Simulation summary

r²SCAN predicts that InGa3N4 (P-43m) has a shear modulus of 92 GPa and a Young's modulus of 235 GPa.
r²SCAN gives TaCo<sub>4</sub>Ga<sub>3</sub> (I4/mmm) a shear modulus of 98 GPa and a Young's modulus of 252 GPa.
r²SCAN predicts that pseudobrookite-type Sc<sub>2</sub>TiO<sub>5</sub> has a shear modulus of 70 GPa and a Young's modulus of 185 GPa.
r2SCAN+rVV10 gives Li<sub>4</sub>In<sub>4</sub>Sn (I4/mmm) a shear modulus of 15 GPa and a Young's modulus of 39 GPa.
r2SCAN+U predicts that vanadium(III) oxide (V<sub>2</sub>O<sub>3</sub>) (C2/c) has a shear modulus of 98 GPa and a Young's modulus of 255 GPa. Experimentally, V2O3 (α-Al2O3 type (trigonal), R-3c) has a shear modulus of 81.2 GPa (single crystal, 298 K, Hill average, ultrasonic pulse).
r2SCAN+D4 predicts that La<sub>2</sub>Au (Pnma) has a shear modulus of 15 GPa and a Young's modulus of 41 GPa.
r²SCAN predicts that Cd<sub>2</sub>FeSbO<sub>6</sub> (P2<sub>1</sub>/c) has a shear modulus of 81 GPa and a Young's modulus of 213 GPa.
r2SCAN+D4 predicts that As2SO6 (P21212) has a shear modulus of 13 GPa and a Young's modulus of 34 GPa.
r2SCAN+rVV10 predicts that Ti3InN (Pm-3m) has a shear modulus of 66 GPa and a Young's modulus of 174 GPa.
r²SCAN gives Mg<sub>3</sub>ZnN (Pm-3m) a shear modulus of 56 GPa and a Young's modulus of 135 GPa.
r²SCAN predicts that YPt7Ge2 (I4/mmm) has a shear modulus of 61 GPa and a Young's modulus of 166 GPa.
r²SCAN predicts that Rb<sub>2</sub>Sc<sub>4</sub>O<sub>7</sub> (P-31m) has a shear modulus of 52 GPa and a Young's modulus of 134 GPa.
r²SCAN predicts that TaNbO<sub>4</sub> (I4<sub>1</sub>) has a shear modulus of 92 GPa and a Young's modulus of 244 GPa.
r²SCAN predicts that Pb<sub>2</sub>OSe (C2/c) has a shear modulus of 12 GPa and a Young's modulus of 33 GPa.
r²SCAN gives BeAs<sub>2</sub> (I4<sub>1</sub>22) a shear modulus of 45 GPa and a Young's modulus of 109 GPa.
r2SCAN+rVV10 gives AcPd<sub>2</sub>Bi<sub>2</sub> (P2<sub>1</sub>/m) a shear modulus of 23 GPa and a Young's modulus of 63 GPa.
r²SCAN predicts that SrCuScTe<sub>3</sub> (Cmcm) has a shear modulus of 19 GPa and a Young's modulus of 49 GPa.
r²SCAN gives Ba<sub>2</sub>SnS<sub>3</sub>F<sub>2</sub> (Pnma) a shear modulus of 23 GPa and a Young's modulus of 59 GPa.
r²SCAN predicts that Ga<sub>2</sub>VO<sub>4</sub> (Imma) has a shear modulus of 80 GPa and a Young's modulus of 212 GPa.
r²SCAN gives Ge3As2O9 (P63/m) a shear modulus of 23 GPa and a Young's modulus of 53 GPa.
r²SCAN predicts that Th2CuC2 (I4/mmm) has a shear modulus of 66 GPa and a Young's modulus of 168 GPa.
r²SCAN gives vanadium antimonate (VSbO<sub>4</sub>) (I4<sub>1</sub>md) a shear modulus of 111 GPa and a Young's modulus of 284 GPa.
r²SCAN predicts that LiHf<sub>4</sub>Te<sub>8</sub> (C2/m) has a shear modulus of 20 GPa and a Young's modulus of 47 GPa.
r2SCAN+rVV10 predicts that tin thiohypodiphosphate (Sn<sub>2</sub>P<sub>2</sub>S<sub>6</sub>) (P2<sub>1</sub>/c) has a shear modulus of 15 GPa and a Young's modulus of 39 GPa.